{"formula": "amorphous SiO2 with 4.1 OH/nm²", "case": "band of the symmetric C-H stretch of CH3 bonded to C (mixed with the antisymmetric C-H stretch of CH3 bonded to N; one mode per cell) at the reacting site after the step O-H* + O-Hf(NEtMe)3* → (O)2Hf(NEtMe)2* + HNEtMe (earlier: Hf(NEtMe)4 binds at O-H and loses NEtMe as HNEtMe), A_cell = 1.5 nm²", "xc": "DFT-PBEsol", "remark": "not checked against measurements; one small patch, and a learned potential made the glass; the product may have lower forms; rough, from few k-points", "total in-plane IR intensity per cell (both components added) [km/mol]": 21}
{"formula": "N dangling bond bonded to two Si, close to the interface of Si4O5N2 on (001) Si", "case": "3.7 Å into the a-Si4O5N2 from interface 2", "xc": "hybrid DFT (HSE06)", "remark": "one site in one model; this method missed its lab check", "isotropic 14N hyperfine parameter at the most spin-polarized atom in charge state 0 [MHz]": 21.8}
{"formula": "amorphous In-Ga-Zn oxide (In:Ga:Zn = 2:1:1)", "case": "Ga atom (bonded to 4 O; 3.94 Å from the defect) at an O vacancy holding one H (charge -1; as H on metal; the missing O was bonded to 3 In and 1 Ga; nearest metals In at 1.8 Å, In at 2.4 Å, Ga at 2.6 Å, In at 3.5 Å and In at 3.6 Å)", "xc": "LAK on r2SCAN geometries", "remark": "such values missed their lab check; a learned potential made the glass; it may ionize in a larger cell; metals trap two of the electrons, and in HSE06 such forms are almost never as stable as charge +1; includes a lasting rearrangement of the glass", "NQCC C_Q for Ga-71 [MHz]": -7.3}
{"formula": "the gas-phase ion-pair formation e⁻ + Ta(NEt)I3 → TaI3⁻ + NEt⁺ (rearranged) + e⁻", "xc": "ωB97M-V//ωB97X-D3(BJ)", "remark": "not checked against measurements; the double hybrid and the other functionals disagree", "thermochemical onset at 0 K [eV]": 11.00}
{"formula": "clean (0001) facet of Ru", "case": "TiCl4 adsorbed on a full inhibitor layer of (dimethylamino)trimethylsilane (bound by SiMe3(NMe2) → SiC5H14N* + ½ H2; 1.9 per nm²), less one molecule per cell,, slab cell with a surface area of 1.57 nm²", "xc": "optB88-vdW//r2SCAN+rVV10", "remark": "not checked against measurements", "ΔE_ads for the molecularly adsorbed state (negative = stable) [eV]": -3.15}
{"formula": "stack of ZrO2 (monoclinic, (010) orientation) between TiN(001) electrodes with its oxygen content raised by 5.5 atoms/nm²", "case": "O atom (bonded to 1 Ti at 1.98 Å and 2 Zr at 2.04 to 2.17 Å; 2.5 Å from the defect's centre; 1.9 Å into the monoclinic ZrO2(010) from the electrode's outer plane) at an O vacancy (2.0 Å into the monoclinic ZrO2(010) from the electrode's outer plane) in a stack", "xc": "r2SCAN ΔSCF", "remark": "atoms' shifts narrowly missed their lab check; one small model of the interface; includes a wider rearrangement of the stack; atoms move off their sites; the defect has rebonded away from its first site; the shift's zero is unsure by a few tenths of an eV", "oxygen 1s core-electron binding energy relative to its average between 3 and 5.5 Å from the metal in defect-free monoclinic ZrO2(010) [eV]": -0.12}
{"formula": "vacancy of Se beside a vacancy of Se in free-standing monolayer PdSe2 (pentagonal)", "xc": "r2SCAN+rVV10", "equilibrium charge state at midgap [e]": 0.00}
{"formula": "alpha-Al2O3", "sg": "R-3c", "case": "Sb on Al's site, in its lowest form at each charge", "xc": "DFT (r2SCAN)", "remark": "not checked against measurements", "(0/-1) level relative to the valence band maximum [eV]": 6.02, "pressure coefficient of the (0/-1) charge transition level with respect to the valence band edge [meV/GPa]": 25, "rate of change with pressure of E_C − E_T for the (0/-1) level [meV/GPa]": 25}
{"formula": "a free-standing (111) film of 5 cation layers cut from monoclinic (P21/c) HfO2", "case": "in-plane lattice relaxed, with areas as cut, bare", "xc": "one-shot HSE06 on r2SCAN+rVV10 orbitals and geometries", "remark": "not checked against measurements; the k-mesh can miss a band edge", "energy from the valence band maximum to the vacuum level (average of both surfaces) [eV]": 8.00, "mean of the top- and bottom-surface EAs [eV]": 2.20, "calculated E_gap (counting any surface states) [eV]": 5.80}
{"formula": "beta-Si3N4", "case": "substitutional sulfur impurity at the nitrogen site (S_N), lowest formation energy configuration for each q", "xc": "DFT (r2SCAN)", "remark": "not checked against measurements", "algebraically smallest eigenvalue of P_ij, the elastic dipole tensor, in the +1 charge state with E_F at the valence-band edge (positive if the crystal expands) [eV]": 10.0, "intermediate principal component of the defect elastic dipole in charge state +1, Fermi energy at the valence-band maximum, positive for a defect that expands the host [eV]": 22.3, "maximum eigenvalue of the elastic dipole tensor P_ij for q = +1 and E_F = E_VBM (positive = expansive) [eV]": 22.3}
{"formula": "alpha-SnO", "sg": "P4/nmm", "case": "Y on Sn's site next to interstitial H, charge 0, C4v symmetry, local vibrational mode: the 2nd highest of 2, a bend or wag of H across its bond to Y, 2-fold degenerate", "xc": "RPBE at r2SCAN's lattice", "mode frequency (harmonic) [cm-1]": 587}
{"formula": "cubic Y2O3", "case": "Na_i migration, path: the lowest for long-range travel, charge +1", "xc": "DFT (r2SCAN)", "remark": "not checked against measurements", "activation energy for migration [eV]": 1.14}
{"formula": "electron-induced loss of a singly charged fluorine cation from gas-phase SiFI3 leaving neutral SiI3 and 2 free electrons", "xc": "CCSD(T)//ωB97X-D3(BJ)", "remark": "not checked against measurements", "thermochemical onset at 0 K [eV]": 23.49}
{"formula": "bare Mo(110)", "case": "C atom (bonded to 3 C and Ru; one of 2 alike) of intact adsorbed tricarbonyl(2,3-dimethylbutadiene)ruthenium, coverage 0.89 per nm²", "xc": "r2SCAN ΔSCF on r2SCAN+rVV10 geometries", "remark": "not checked against measurements; at best metastable, as a reacted form is lower; a charge-transfer final state, so the main line may lie higher", "core-level C 1s binding-energy shift (relative to C bonded to 3 C and Ru in gaseous Ru(dmbd)(CO)3, after adding the adsorbate-free surface's work function) [eV]": -1.46, "final-state (screening) part of the C 1s shift (relative to C bonded to 3 C and Ru in gaseous Ru(dmbd)(CO)3, after adding the adsorbate-free surface's work function) [eV]": -1.94}
{"formula": "amorphous InGaZnO4", "case": "In atom (bonded to 6 O at 2.08 to 2.45 Å), defect-free, quenched sample 3", "xc": "r2SCAN with semicore states", "remark": "such values missed their lab check, which had only other elements; a learned potential made the glass", "C_Q (e²qQ/h) of ¹¹⁵In [MHz]": 247}
{"formula": "ZrB2 (zirconium boride)", "sg": "P6/mmm, #191", "case": "AlB2-type, (10-11)[-12-10] shear, other stress components relaxed", "xc": "DFT (r2SCAN)", "remark": "not checked against measurements", "engineering shear strain at peak shear stress [%]": 28}
{"formula": "gaseous Si(vinyl)2⁺", "case": "doublet, cation of: divinylsilicon", "xc": "ωB97X-D3(BJ)", "zero-point energy E_ZP [eV]": 2.327}
{"formula": "reaction 5 Al(C2H5)3(g) + TaI5(g) → Ta(s) + 5 Al(C2H5)2I(g) + 5/2 C2H4(g) + 5/2 C2H6(g)", "xc": "RPBE//rev-vdW-DF2", "remark": "this method missed its lab check, putting depositions too far uphill", "reaction energy from total electronic energies [eV]": -2.38, "free energy of reaction, ΔG_r, at 200 °C and a partial pressure of 1 bar for each gas [eV]": -5.17, "free energy of reaction, ΔG_r, at 300 °C and a partial pressure of 1 bar for each gas [eV]": -5.73, "free energy of reaction, ΔG_r, at 400 °C and a partial pressure of 1 bar for each gas [eV]": -6.27}
{"formula": "an isolated pair of neutral Mg and Ge atoms", "case": "lowest electronic state found, relative to the separate atoms", "xc": "scalar-relativistic PBE0", "remark": "not checked against measurements", "interatomic potential at 0.2 Å [eV]": 7347.4, "interatomic potential at 0.25 Å [eV]": 4647.2, "interatomic potential at 0.3 Å [eV]": 3041.8, "interatomic potential at 0.35 Å [eV]": 2061.9, "interatomic potential at 0.4 Å [eV]": 1439.3, "interatomic potential at 0.45 Å [eV]": 1034.9}
{"formula": "bare W(110)", "case": "reaction MoOF4 → MoF4* + O* at a full inhibitor layer of butanethiol (bound by BuSH → C4H9* + S* + ½ H2; 2.7 per nm²), 1.48 nm² cell", "xc": "rev-vdW-DF2//r2SCAN+rVV10", "remark": "not checked against measurements; the inhibitors move aside, over an unknown barrier", "ΔE_rxn (separated reactants → adsorbed products) [eV]": -2.11}
{"formula": "two H sitting in one O vacancy of amorphous Ga2O3", "case": "averaged over sites", "xc": "HSE06 (relaxed in HSE06) + transition-state theory with r2SCAN prefactors", "remark": "a learned potential made the glass; not checked against measurements", "log10(k/s⁻¹) of the lowest-barrier metal-to-metal H hop at 100 °C, q = 0": 1.2, "log10(k/s⁻¹) of the lowest-barrier metal-to-metal H hop at 250 °C, q = 0": 4.6, "log10(k/s⁻¹) of the lowest-barrier metal-to-metal H hop at 400 °C, q = 0": 6.4}
{"formula": "the aqueous cleavage of the Si-O bond of Si(OSiH3)2F-OSiH3 (a cluster model of SiO2) by HCl", "case": "3 further explicit waters, etchant at 1 mol/L, its parts already together, associative path", "xc": "r2SCAN-D4/SMD//B3LYP-D4", "remark": "this method missed its lab check; in ωB97M-V/SMD it lies below a neighboring minimum, so is no barrier from that side", "Gibbs energy of activation Δ‡G for TS1 measured from the isolated reactants (formation of the Si-Cl bond, 25 °C) [kJ/mol]": 77.8}
{"formula": "gaseous Pd(allyl)F", "case": "name: (allyl)fluoropalladium", "xc": "ωB97M-V//ωB97X-D3(BJ)", "energy change on structural relaxation of the cation after vertical ionization [eV]": -0.34, "energy change on structural relaxation of the anion after vertical electron attachment [eV]": -0.46}
{"formula": "amorphous In-Ga-Zn oxide (In:Ga:Zn = 2:2:1)", "case": "O atom (bonded to 1 In and 2 Ga at 1.85 to 2.16 Å), defect-free, quenched sample 2", "xc": "LAK on r2SCAN geometries", "remark": "such values missed their lab check; a learned potential made the glass", "¹⁷O quadrupolar coupling constant C_Q [MHz]": 5.08}
{"formula": "Pt-Al compound PtAl2", "sg": "Fm-3m, #225", "case": "chlorine trapped by the platinum vacancy, Cl at a site neighboring 8 Al", "xc": "DFT (r2SCAN)", "remark": "rough, from a coarse k-mesh", "relaxation volume ΔV_rel [Å^3]": 14.6}
{"formula": "CoSi (cobalt silicide)", "sg": "P2_13, #198", "case": "substitutional aluminum impurity at the silicon site (Al_Si)", "xc": "DFT (r2SCAN)", "remark": "not checked against measurements", "relative formation energy of Al (most stable site = 0) under extreme Co-rich conditions, at which a native defect forms at no energy cost [eV]": 0.00, "relative formation energy of Al (most stable site = 0) under extreme Si-rich conditions, at which a native defect forms at no energy cost [eV]": 0.00, "formation energy above that of the most favorable Al site, for chemical potentials at the middle of their allowed range [eV]": 0.00}
{"formula": "Σ11 (113)[1-10] symmetric tilt grain boundary in L12 Al3Sc", "xc": "RPBE", "remark": "not checked against measurements", "work of separation of the interface [J/m^2]": 2.17}
{"formula": "gaseous TeH(CF3)⁺", "case": "doublet, cation of: hydrido(trifluoromethyl)tellurium", "xc": "ωB97X-D3(BJ)", "internuclear separation R(Te–H) [Å]": 1.658, "internuclear separation R(Te–C) [Å]": 2.231, "C–Te–H valence angle [°]": 91}
{"formula": "auricupride (Cu3Au)", "case": "crystal structure from r2SCAN", "xc": "DFT (r2SCAN)", "ballistic-limit conductance per cross-sectional area, current crossing the (001) plane [×10¹⁵ S/m²]": 0.782, "ballistic-limit conductance per cross-sectional area, current crossing the (110) plane [×10¹⁵ S/m²]": 0.834, "ballistic-limit conductance per cross-sectional area, current crossing the (111) plane [×10¹⁵ S/m²]": 0.832}
{"formula": "gas-phase reaction B(CH2SiMe3)Cl2 → BCl2 + CH2SiMe3", "xc": "a collision-limit estimate on ωB97M(2)//PBE0-D3(BJ)", "remark": "not checked against measurements", "log10 of an upper bound on the high-pressure rate constant in s⁻¹ at 200 °C": -30.4, "log10 of an upper bound on the high-pressure rate constant in s⁻¹ at 300 °C": -21.5, "log10 of an upper bound on the high-pressure rate constant in s⁻¹ at 400 °C": -15.3}
{"formula": "reaction B2* → 2 B* on Si-terminated C54-TiSi2(111)", "xc": "optB88-vdW//rev-vdW-DF2", "remark": "the same calculation in rev-vdW-DF2 missed its lab check; the saddle has no imaginary mode on a rigid slab; the surface itself rearranges; the barrier may be too low, as DFT didn't follow the whole path", "activation energy from the adsorbed reactant [eV]": 1.51}
{"formula": "non-crystalline In–Ga–Zn oxide with [In]:[Ga]:[Zn] = 10:1:1", "case": "O atom (neighbours In at 2.13 Å (which has 5 O), In at 2.16 Å (5 O), In at 2.28 Å (6 O), In at 2.42 Å (5 O); 2.72 Å from the defect) at an O vacancy (charge 0; the missing O was bonded to 4 In; nearest metals In at 1.9 Å, In at 2.1 Å, In at 2.3 Å, In at 2.3 Å and In at 3.4 Å)", "xc": "HSE06 ΔSCF on r2SCAN geometries", "remark": "not checked against measurements; a learned potential made the glass", "ΔBE(O 1s) relative to the O mean in the defect-free film [eV]": 0.07}